Hf at the Σ19 (116)[1-10] symmetric tilt grain boundary in bcc Mo, solute coverage of one atom per 0.61 nm²; DFT-r2SCAN (remark: this method missed its lab check); segregation energy at the preferred site with respect to the substitutional position in bulk Mo (negative = exothermic): -1.11 eV
Zn at the coincidence-site interface joining Mo(110) to TiN(001), substitutional solute on the Mo sublattice at 3.2 Å from the interfacial plane, 0.84 nm² per solute, 12:10 supercell matching, rotation 26.2°, in-plane strain in TiN of -1.9% and -4.1%; DFT-r2SCAN (remark: not checked against measurements; an idealized interface, with no sites tried inside the TiN); segregation energy relative to a substitutional site in bulk Mo (negative = favorable segregation): -0.11 eV
Pt at the coincidence interface of Mo(110) with β-Si3N4(0001), one solute atom per 1.05 nm², matched at 15:2 surface cells, rotated by 19.5°, Si3N4 strained by 3.6% and 1.5%; DFT-r2SCAN (remark: not checked against measurements; an idealized interface, with no sites tried inside the Si3N4); segregation energy at the preferred site with respect to the substitutional position in bulk Mo (negative = exothermic): -1.98 eV
Ge at the Mo(110)/TaN(0001) coincidence interface with Ta-terminated WC-type TaN, on the highest-compression Mo site, 1 solute per 1.05 nm², 15:14 surface-cell ratio, 0.4° in-plane rotation, TaN under 1.4% and -0.7% strain; DFT-r2SCAN (remark: not checked against measurements; an idealized interface, with no sites tried inside the TaN); segregation energy relative to a substitutional site in bulk Mo (negative = favorable segregation): 0.08 eV
Pd segregant at the O-terminated Mo(110)/SiO2(0001) coincidence interface (SiO2 as α-quartz), areal solute density 1/1.19 nm⁻², commensurate 17:6 surface cells, θ = 4.7°, ε(SiO2) = -0.9%, -4.3%; DFT-r2SCAN (remark: not checked against measurements; an idealized interface, with no sites tried inside the SiO2; the partner has distorted); segregation energy at the preferred site with respect to the substitutional position in bulk Mo (negative = exothermic): -1.71 eV
P at the Mo(110)/bilayer graphene coincidence interface, one solute atom per 1.12 nm², matched at 16:22 surface cells, rotated by 6.2°, graphene strained by -0.1% and -2.6%; RPBE+D4 (remark: not checked against measurements; an idealized interface, with no sites tried inside the graphene; its dispersion energy is unsure; its electronic state is unsure); segregation energy at the preferred site with respect to the substitutional position in bulk Mo (negative = exothermic): -1.65 eV
In at the coincidence interface of Mo(110) with bcc Ta(110), one solute atom per 0.63 nm², matched at 9:8 surface cells, rotated by 19.5°, Ta strained by 1.1% and 1.1%; DFT-PBEsol (remark: not checked against measurements; an idealized interface, with no sites tried inside the Ta; an atom of the conductor has entered the other material); segregation energy at the preferred site with respect to the substitutional position in bulk Mo (negative = exothermic): 0.02 eV
Ti at the coincidence interface of Mo(110) with Ti(0001), one solute atom per 1.05 nm², matched at 15:14 surface cells, rotated by 0.4°, Ti strained by 1.4% and -0.6%; DFT-PBEsol (remark: not checked against measurements; an idealized interface, with no sites tried inside the Ti; the partner has distorted; a lower, rearranged form isn't counted); segregation energy at the preferred site with respect to the substitutional position in bulk Mo (negative = exothermic): 0.17 eV